First-principles data

compound	symmetry	case	theory	remark	result
hexagonal IrZn15	P-6m2	Cl at an interstitial site (Cl_i)	r2SCAN	-	volume occupied by a single inserted Cl atom 103.0 Å³; difference in total cell magnetic moment (with minus without one interstitial Cl atom) 0.00 Bohr magnetons
Zr5N6	C2/m	interstitial Cl	r2SCAN	-	volume occupied by a single inserted Cl atom 16.7 Å³; difference in total cell magnetic moment (with minus without one interstitial Cl atom) 0.00 Bohr magnetons
Hf3GaC	Cmcm	interstitial Cl	r2SCAN	with one C atom pushed out of its site	volume occupied by a single inserted Cl atom 14.7 Å³
CaGd4O7	P-1	interstitial Cl	r2SCAN	-	volume occupied by a single inserted Cl atom 15.8 Å³; difference in total cell magnetic moment (with minus without one interstitial Cl atom) -1 Bohr magnetons
ScWN3	R3c	interstitial Cl	r2SCAN	-	volume occupied by a single inserted Cl atom 22.3 Å³; difference in total cell magnetic moment (with minus without one interstitial Cl atom) 0.00 Bohr magnetons
monoclinic Sr4Zr4O11	Pm	Cl at an interstitial site (Cl_i)	r2SCAN	-	volume occupied by a single inserted Cl atom 14.0 Å³; difference in total cell magnetic moment (with minus without one interstitial Cl atom) 0.00 Bohr magnetons
cubic Zr3Ta3N	Fd-3m	Cl at an interstitial site (Cl_i)	r2SCAN	with one N atom pushed out of its site	volume occupied by a single inserted Cl atom 26.2 Å³
monoclinic Sn5Te7	C2/m	Cl at an interstitial site (Cl_i)	r²SCAN+rVV10	-	volume occupied by a single inserted Cl atom 40.5 Å³; difference in total cell magnetic moment (with minus without one interstitial Cl atom) 0.00 Bohr magnetons